Computed values

With r2SCANh, we obtain for Mg4Pb4Te3SSe4 [P1] (remark: doubtful: it includes the strain energy of another functional's geometry) an energy relative to the composition-weighted average of MgPbSSe and MgPbTeSe in their C2/m forms of 7.358 meV/atom.
With DFT-LDA, we obtain for Mg4Pb4TeS3Se4 [P1, #1] (remark: doubtful: it includes the strain energy of another functional's geometry) an energy relative to the composition-weighted average of MgPbSSe and MgPbTeSe in their C2/m forms of 13.25 meV/atom.